First-principles data

formula & symmetry & case & theory & calculated HOMO-LUMO gap [eV] \\
\hline
ordered InP0.625As0.375 & P3m1 & P-site Si (site 5 of 5), 1 out of 15 & DFT-PBEsol & 0.000 \\